DFT results

Q: What does SCAN give for PbCdRh2Ge2 in Cm (remark: doubtful: it includes the strain energy of another functional's geometry)?
A: The ΔE_mix vs. Fmm2 Rh2CdPb3 and Fmm2 Rh2CdGe3 is 50.19 meV/atom.

Q: What does PBE give for Rh2CdPb2Ge in Fmm2 (remark: doubtful: the cell and its end members may not have kept one structure)?
A: The ΔE_mix vs. Fmm2 Rh2CdPb3 and Fmm2 Rh2CdGe3 is 53.00 meV/atom.